Simulation summary

Calculations on a neutral tungsten-site vacancy (next to 4 Mo, 2 Ta and 2 W) in Mo$_{4}$W$_{3}$Ta$_{4}$ in C2/m (44-atom cell, chemical potentials of the pure elements) with SG4 (remark: doubtful: it includes the strain energy of another functional's geometry) yield a defect formation energy of 4.43 eV.

With PET-MAD-S 1.6 (machine-learned potential), we obtain for the (1 1 0) MnP-type IrSi surface in Pnma (t$_{film}$ = 7.0 Å) a surface energy of 2.23 J/m².